{"compound": "1:2 ordered perovskite barium magnesium tantalate (0001)", "system": "top layer a half layer of Mg, then Ba", "method": "r²SCAN", "E_surf [J/m^2]": 1.27}
{"compound": "Ga7AlP8", "space_group": "F-43m", "system": "Ga vacancy, site 4a at 0 0 0, in the growth that favours it most", "method": "r2SCAN with HSE06 band edges", "remark": "further charges may be stable", "E_form (E_F at midgap) [eV]": 2.99}
{"compound": "BaCaCuO3", "space_group": "#71", "system": "random substitutional alloy", "method": "HSE", "calculated band gap [eV]": 2.78}
{"compound": "cubic Ti4Cu2O", "space_group": "#227", "system": "Va_O^0, under oxygen-rich conditions", "method": "r²SCAN", "unrelaxed defect formation energy [eV]": 6.38, "change in net magnetic moment [Bohr magnetons]": 1.5}
{"compound": "α-quartz silica", "system": "F_O-C_Si associate", "method": "HSE", "binding energy of the complex (positive if bound) for Fermi level at the valence band maximum [eV]": 1.31, "binding energy of the complex (positive if bound) for Fermi level in the middle of the gap [eV]": 2.11}
{"compound": "okayamalite (Ca2SiB2O7)", "system": "Si_B, at the defect's most favorable μ limit", "method": "r2SCAN with HSE06 band edges", "E_form (E_F at midgap) [eV]": 0.57}
{"compound": "orthorhombic Bi3GaS6", "space_group": "#36", "system": "Bi_Ga", "method": "r2SCAN+rVV10 with HSE06 band edges", "remark": "further charges may be stable", "trap level E_t − E_v (+/2+) [eV]": 0.59, "trap depth E_c − E_t (+/2+) [eV]": 1.55, "trap level E_t − E_v (0/+) [eV]": 0.65, "trap depth E_c − E_t (0/+) [eV]": 1.49}
{"compound": "monoclinic barium hexachloroplatinate", "space_group": "#15", "system": "O_Cl, 8f site at (0.2, 0.49, 0.5), in equilibrium with the host's decomposition products", "method": "r2SCAN+rVV10 with HSE06 band edges", "E_form at the VBM (q = +1) [eV]": 1.59, "E_form at the VBM (q = 0) [eV]": 1.63, "E_form at the VBM (q = -1) [eV]": 3.77}
{"compound": "trigonal Ge2Sb2Se5 (0001)", "space_group": "#164", "system": "top layer Se, then Sb", "method": "r2SCAN+rVV10", "E_surf [J/m^2]": 0.16}
{"compound": "BiPoCl", "space_group": "P3m1", "method": "r2SCAN+rVV10", "bulk layer spacing d [angstrom]": 6.25, "d_min (interlayer, atom to atom) [angstrom]": 3.69}
{"compound": "gallium antimonide", "system": "tin diffusing interstitially, q=+2", "method": "r²SCAN", "energy barrier for three-dimensional migration [eV]": 1.44}
{"compound": "AuBe5-type ZrNi5 (100)", "system": "top layer a half layer of Ni, then 2 Ni", "method": "r²SCAN", "E_surf [J/m^2]": 2.37}